Computed values

## Ga_Si point defect close to the interface of amorphous SiO<sub>2</sub> on amorphous InGaZnO<sub>4</sub>, a-SiO<sub>2</sub> side, 1.3 Å from interface 1, site with 4 O nearest neighbors
TASK results
remark: one site in one model; one charge is only metastable; the same calculation in HSE06 missed its lab check
(0/-1) charge transition level above the a-InGaZnO<sub>4</sub> VBM: -0.16 eV

## outward diffusion of H at the Mo(100) surface, 1.3 H atoms/nm², from its most stable site up to 2.15 Å deep to that on the surface, no tunneling
rev-vdW-DF2 + harmonic transition-state theory results
remark: this method missed its lab check; rough, as the saddle is mainly a motion of other atoms
log10 k (k in s⁻¹) at 200 °C: 12.8
log10 k (k in s⁻¹) at 300 °C: 12.9
log10 k (k in s⁻¹) at 400 °C: 13.0

## CH<sub>3</sub>-terminated Si(111) (one CH<sub>3</sub> per surface Si atom), O atom (in N2O; bonded to N, and to Si of the surface) of reacted N2O (turned into CH3N2O (with CH3 from the slab, on Si)), surface coverage 0.87 nm⁻²
r²SCAN ΔSCF on r²SCAN+rVV10 geometries results
remark: not checked against measurements; other products may be lower
O 1s BE shift (reference: O attached to N in N<sub>2</sub>O vapor): -5.72 eV
initial-state component of the O 1s binding energy shift with respect to O bound to N in gaseous N<sub>2</sub>O: -2.07 eV
core-hole screening part of the O 1s CLS relative to O bonded to N in an isolated N<sub>2</sub>O molecule: -3.65 eV

## amorphous HfO<sub>2</sub> surface at a coverage of 6.7 F atoms per nm², surface F atom (bonded to Hf; 1.7 Å below the adsorbate-free surface's top heavy atom) beside intact adsorbed AsH3, surface coverage 0.84 nm⁻²
PBEsol ΔSCF on r²SCAN+rVV10 geometries results
remark: its lab check passed, but had no case like this; one small patch, and a learned potential made the glass; the surface is metastable, as it has a lower form; a bond of the surface opens
BE(F 1s) relative to E<sub>vac</sub> of the surface prior to adsorption (single-line experimental calibration): 690.31 eV

## ordered ZnSe<sub>0.25</sub>S<sub>0.75</sub> (space group P-43m, #215), point defect Bi<sub>Zn</sub>, alloy with ordered site occupancies, growth conditions best suited to forming the defect, μ_Bi − μ_Bi(elemental) = 0 eV, μ_Zn − μ_Zn(elemental) = -0.99 eV
r²SCAN with HSE06 band edges results
remark: not converged with the cell's size; an unsure finite-size correction; not checked against measurements
E<sub>form</sub> at the VBM (q = +3): 0.81 eV

## O(2×2)/Ru(0001) surface with hcp-site O at 1/4 ML coverage, Si atom (bonded to 3 O and C) of intact adsorbed Si(nPr)(OMe)3, surface coverage 0.57 nm⁻²
r²SCAN ΔSCF on r²SCAN+rVV10 geometries results
remark: not checked against measurements
core-level Si 2p3/2 binding-energy shift (relative to Si bonded to 3 O and C in gaseous Si(nPr)(OMe)3, after adding the adsorbate-free surface's work function): 0.33 eV
initial-state part of the Si 2p3/2 shift (relative to Si bonded to 3 O and C in gaseous Si(nPr)(OMe)3, after adding the adsorbate-free surface's work function): 2.06 eV
final-state (screening) part of the Si 2p3/2 shift (relative to Si bonded to 3 O and C in gaseous Si(nPr)(OMe)3, after adding the adsorbate-free surface's work function): -1.73 eV

## defect complex of an oxygen vacancy and an added sulfur atom near the a-Al<sub>2</sub>O<sub>3</sub>/a-InGaZnO<sub>4</sub> heterointerface, 0.7 Å into the a-InGaZnO<sub>4</sub> from interface 2
r2SCAN results
remark: one site in one model; shallow levels aren't counted; the passivant doesn't stay bonded at the defect; includes a wider rearrangement of the stack; a more oxidized form may be more stable; its depth differs with its charge
most stable defect charge state with the Fermi energy at the amorphous InGaZnO<sub>4</sub> valence-band edge: 6 e

## atomic C coadsorbed with 7.8 preadsorbed CO per nm² on Ir(111), 1.03 nm² surface supercell
rev-vdW-DF2 results
net QTAIM charge on the adsorbate: -0.46 e
change in surface work function after adsorption: 0.00 eV
largest harmonic frequency of the adsorbed species: 603 1/cm

## 3C-SiC (F-43m) with Pb on 6.25% of the C sites (3.0×10²¹ cm⁻³), periodic array of neutral dopants, at the undoped r2SCAN lattice, no spin-orbit coupling
HSE06 on r²SCAN geometries results
remark: not checked against measurements; the doped cell is a semimetal
computed occupied–unoccupied gap of the doped cell on the sampled k-grid: 0.000 eV

## Hf(N(CH3)2)2CpN adsorbed on Hf/N-terminated HfN(100)
RPBE//rev-vdW-DF2 results
remark: the same calculation in rev-vdW-DF2 missed its lab check
formation energy relative to Hf(s), CH<sub>4</sub>(g), NH<sub>3</sub>(g) and H<sub>2</sub>(g): 8.61 eV

## anatase TiO<sub>2</sub>(001) surface hydroxylated with 4.7 singly coordinated (terminal) OH per nm², reaction O-H* + O-Ti(C5H5)(NMe2)2* → (O)2Ti(C5H5)(NMe2)* + HNMe2 (later ligand exchange; following O-H* + TiCp(NMe2)3 → O-Ti(C5H5)(NMe2)2* + HNMe2; the grafted Ti is bonded to one O of the surface), surface cell area 1.28 nm²
rev-vdW-DF2//r²SCAN+rVV10 results
remark: not checked against measurements
ΔE to the non-interacting products (reaction energy): 0.09 eV
reaction energy to the separated products at the best site found: -0.01 eV
ΔE<sub>rxn</sub> (adsorbed products, before desorption): 0.14 eV
E<sub>des</sub> of the gaseous product: -0.05 eV

## amorphous SiO2 with 4.1 OH per nm², surface O atom (bonded to H and Si, and to Ru of the adsorbate; donating an H bond to O; 1.6 Å below the adsorbate-free surface's top heavy atom) beside the adsorbed product of the step O-H* + O-Ru(EtCp)* → (O)2Ru* + EtCpH (earlier: Ru(EtCp)(dmpd) binds at O-H and loses dmpd as Hdmpd; dmpd = 2,4-dimethylpentadienyl), coverage 0.69 per nm²
HSE06 ΔSCF on r²SCAN+rVV10 geometries results
remark: its lab check passed, but had no case like this; one small patch, and a learned potential made the glass; the surface is metastable, as it has a lower form; the product may have lower forms
BE(O 1s) relative to E<sub>vac</sub> of the surface prior to adsorption (single-line experimental calibration): 538.39 eV
binding energy offset of the oxygen 1s photoemission peak from the substrate's own peak: 0.22 eV